Simulation summary

## Si: silicon with 1 C and 2 Si added, in charge state +2, structure f5d9a2
PBEsol results
energy from the start: -3.08 eV

## HfO2: monoclinic HfO2 with 2 F and 1 N added, and 2 O removed, in charge state −1, structure d5bdb6
r²SCAN results
energy from the start: -1.10 eV

## TiN: the TiN(001) surface with 1 N and 4 O added, structure 26485f
PBEsol results
energy from the start: -5.77 eV